First-principles data

Ac2HfN2Se2 [I4/mmm] by revPBE0 → calculated VBM–CBM gap 2.8 eV
Cu4Ti3 [I4/mmm] by SOGGA → calculated VBM–CBM gap 0.0 eV